CO2 in Pnma, orthorhombic, at 1 GPa; HSE06+D3; lowest zone-center optical phonon frequency (negative if imaginary) 30.94 1/cm
CaBi2S4 in R-3m; LDA; lowest zone-center optical phonon frequency (negative if imaginary) 38.05 1/cm